At the DFT (PBEsol) level, ordered ZnS0.5Se0.5 (Cm) shows an energy relative to the Cm order with 44% unlike pairs of 1.113 meV/atom.